First-principles data

methylated amorphous SiO2 (a model of SiOCH), with 2.8 Si-CH3 and 1.4 OH per nm², carrying the product of O-H* + Ru(C6H6)(chd) → O-Ru(C6H6)(chd·H)*, reaction Ru(C6H6)(chd·H)* + H2 → Ru(chd·H)(H2)* + C6H6 (with further changes of bonds), at a gas pressure of 10 Pa, in a 1.45 nm² simulation cell
functional: transition-state theory on rev-vdW-DF2//r2SCAN+rVV10
remark: not checked against measurements; one patch of a glass that a learned potential made; other bonds change too; the slab may have a lower form
−kB d ln k_des/d(1/T) of the gaseous product at 250 °C: 0.34 eV
log10 of the first-order rate constant for desorption of the gaseous product in s⁻¹ at 250 °C: 12.5

gaseous OsS2, name: osmium disulfide
functional: ωB97M-V//ωB97X-D3(BJ)
remark: spin-contaminated
contribution of sulfur 3p atomic orbitals to the molecular orbital that loses an electron on vertical ionization: 46 %
contribution of osmium 5d atomic orbitals to the molecular orbital that loses an electron on vertical ionization: 39 %
contribution of osmium 6s atomic orbitals to the molecular orbital that loses an electron on vertical ionization: 12 %
hole-orbital RMS radius (vertical ionisation): 1.9 Å

w-GaN:(Be,O) with Be substituting 2.08% of cations and O substituting 2.08% of anions, fully relaxed, single Ga₄₇BeN₄₇O SQS, single domain
functional: r2SCAN+rVV10
remark: this method missed its lab check
d33 piezoelectric coefficient: 2.7 pm/V
d31 piezoelectric coefficient: -1.3 pm/V
d15 piezoelectric coefficient: -2.8 pm/V
effective piezoelectric coefficient d33,f of a clamped film along c: 2.04 pm/V

amorphous In-Ga-Zn-O (In:Ga:Zn = 2:1:2), Zn atom (with a share of the trapped electrons; neighbours O at 2.01, 2.14 and 2.16 Å; nearest metal In at 2.66 Å; 2.72 Å from the defect) at interstitial H (charge -1; as a hydroxyl; nearest metals Zn at 2.5 Å, In at 2.6 Å, Ga at 2.6 Å, Zn at 2.6 Å and Zn at 2.7 Å)
functional: LAK ΔSCF on r2SCAN geometries
remark: not checked against measurements; a learned potential made the glass; it may ionize in a larger cell; metals trap two of the electrons, and in HSE06 such forms are almost never as stable as charge +1; without the cell's charged background, about 0.2 eV higher per unit of positive charge
Zn 2p XPS binding energy shift vs. the mean over Zn atoms in the defect-free film: 0.18 eV

HfRe₂ (P6₃/mmc, No. 194), r²SCAN geometry
functional: DFT-PBEsol
specific Sharvin conductance, (0001) plane: 0.634 ×10¹⁵ S/m²
specific Sharvin conductance, (101̄0) plane: 0.581 ×10¹⁵ S/m²
specific Sharvin conductance, (112̄0) plane: 0.589 ×10¹⁵ S/m²
specific Sharvin conductance, (101̄1) plane: 0.621 ×10¹⁵ S/m²

gas-phase bond fission of NiF(OH) yielding Ni(OH) + F
functional: CCSD(T)//ωB97X-D3(BJ)
remark: not checked against measurements; spin-contaminated
D_0: 5.25 eV

zinc-blende GeSi (F-43m), La on Ge's site, ordered model, charge -1, La relaxed off the site, like an interstitial beside a vacancy, no free-carrier scattering, 1e20 defects/cm³
functional: PBEsol (partly with r2SCAN force constants) + T-matrix and Boltzmann transport
remark: the same calculation in r2SCAN missed its lab check on dopants that give free carriers; from a small supercell, whose images affect the defect strongly; the real, disordered material conducts heat much less well; rough, as an atom is too loosely held to be harmonic
lattice thermal conductivity suppression (1 − κL/κL,0) at 300 K: 82 %
defect contribution to the thermal resistivity at 300 K: 43 m K/kW

CH₃CH(ads) → CH₃(ads) + CH(ads) on mixed-terminated (Co/Si) CoSi(100)
functional: harmonic transition-state theory on rev-vdW-DF2
remark: this method missed its lab check on barriers
lg(k_fwd/s⁻¹) at 200 °C: 1.5
lg(k_fwd/s⁻¹) at 300 °C: 3.6
lg(k_fwd/s⁻¹) at 400 °C: 5.1
lg(k_rev/s⁻¹) at 300 °C, site-normalised, unit coverages: 4.1

self-trapped-hole peroxide state (q = +2) in a-In-Ga-Zn-O with In:Ga:Zn = 2:1:3, on atoms within a few Å of an O site at the top of the valence band, originally bonded to Ga at 1.98 Å, Zn at 2.02 Å, In at 2.22 Å, In at 2.30 Å, Fermi level at the conduction band minimum, against the perfect film
functional: HISS
remark: a learned potential made the glass; not checked against measurements, and a related check on crystals missed; one site in one model
formation energy of the defect in the +2 charge state: 4.40 eV

polar orthorhombic (Pca21) ZrO2 with Ge on 6.25% of the cation sites, stress-free, one quasi-random Zr30Ge2O64 cell
functional: DFT (LDA)
remark: not checked against measurements
unit-cell parameter a: 5.228 Å
lattice parameter b: 4.998 Å
c lattice parameter: 5.020 Å

gaseous GeCl4(py)⁻, doublet, in loosely held pieces, anion of: tetrachloro(pyridine)germanium
functional: ωB97X-D3(BJ)
shortest Ge–Cl distance: 2.218 Å
Ge–N distance: 6.935 Å

amorphous form of InGaZnO₄, O atom (of a hydroxyl; neighbours Ga at 2.11 Å (which has 5 O), Zn at 2.11 Å (6 O), In at 2.19 Å (5 O); H at 0.969 Å; 0.97 Å from the defect) at interstitial H (charge +1; as a hydroxyl; nearest metals Ga at 2.6 Å, In at 2.6 Å, Zn at 2.6 Å, Zn at 2.9 Å and Ga at 3.2 Å), convolved with a 1 eV broadening function, energies calibrated on the observed peak of ZnO
functional: r2SCAN with half a core hole
remark: not checked against measurements; a learned potential made the glass; includes a lasting rearrangement of the glass
O K-edge σ_abs at peak 1 of 2: 1.43 Mb
O K-edge absorption cross section at the 2nd of 2 peaks: 0.93 Mb

aqueous oxidation of the Si-As bond of SiH2(OH)-AsH2 (a cluster model of arsenic-doped silicon) by peracetic acid, multistep oxidation in 1 M etchant with 3 extra explicit solvent waters
functional: r2SCAN-D4/SMD//B3LYP-D4
remark: this method missed its lab check; B3LYP-D4 and ωB97M-V disagree, so the saddle may be misplaced
Gibbs free energy of activation ΔG‡ at 25 °C for the greatest climb from the reactants or any previously reached minimum: 46.6 kJ/mol
common logarithm of the transition-state theory (TST) rate per bond per second in 1 molar etchant at 25 °C: 4.6

gallium nitride, P–vacancy complex (P_N–V_N), charge 0, spin 1/2, about Cs symmetry, nucleus: Ga with 3 N at 1.94 to 1.99 Å, with the most spin, mean of 2 alike
functional: DFT-HSE06
CQ(⁶⁹Ga): 27.3 MHz
quadrupole asymmetry parameter: 0.34
spin density integrated over the atom's Voronoi cell: 0.168 electrons
Ns↑ − Ns↓ in the atom's PAW sphere: 0.038 electrons
spin-up minus spin-down p occupation in the atom's PAW sphere: 0.053 electrons
atomic d spin population ρd (PAW sphere): 0.007 electrons

O-covered Mo(110) (0.50 ML, threefold sites, 2×1), surface Mo atom (bonded to O and 10 Mo, and to S of the adsorbate; 1.1 Å below the adsorbate-free surface's top heavy atom) beside intact adsorbed MeSH, surface coverage 0.89 nm⁻²
functional: r2SCAN ΔSCF on r2SCAN+rVV10 geometries
remark: its lab check passed, but had no case like this; at best metastable, as a reacted form is lower
BE(Mo 3d5/2) relative to the Fermi edge with single-line experimental calibration: 228.09 eV
Mo 3d5/2 binding energy shift relative to the substrate peak: 0.19 eV
initial-state contribution to the Mo 3d5/2 core-level shift relative to the substrate peak: 0.34 eV
Mo 3d5/2 final-state shift vs. the substrate line: -0.15 eV

heavily Zr-doped ZnO (P6₃mc) at a doping level of 8.8×10²⁰ cm⁻³ (2.08% of Zn replaced), non-SOC calculation, ordered array of neutral impurities, host at its undoped r2SCAN lattice constants
functional: DFT-r2SCAN
remark: not checked against measurements
average energy above the valence band maximum of the Zr d level in the conduction band: 4.15 eV
Zr d-band minimum in the conduction band (relative to EV): 4.11 eV
Zr d-level top in the CB (relative to VBM): 4.18 eV
Zr d-level occupancy (level in the CB): 0.0 %
Zr weight (Zr d level in CB): 67 %